Calculated properties

1. hexagonal Ti₃Cu₄Ge₂(10-10) surface in #189, 15.9 Å slab: MACE-MPA-0 (machine-learned potential) γ_surf 1.85 J/m²